Computed values

[DD-PBE0 on HSE06 geometries] corundum (Al2O3), nearest-neighbor H_i–v_Al pair, charge -1, spin 1/2, about C1 symmetry, nucleus: Al with 6 O at 1.75 to 2.08 Å, 1.94 Å from the atom with the most spin (remark: the isotropic part lacks core polarization): isotropic hyperfine parameter a for ²⁷Al = -15.3 MHz, ²⁷Al dipolar hyperfine coupling b (A∥ = a_iso + 2b) = 1.28 MHz
[DD-PBE0 on HSE06 geometries] wurtzite AlN (P63mc), C on Al's site, charge +2, spin 1/2, about Cs symmetry, nucleus: Al with 4 N at 1.85 to 2.04 Å, 5.15 Å from the atom with the most spin, mean of 2 alike (remark: the isotropic part lacks core polarization): isotropic hyperfine parameter a for ²⁷Al = -1.67 MHz, ²⁷Al dipolar hyperfine coupling b (A∥ = a_iso + 2b) = 0.27 MHz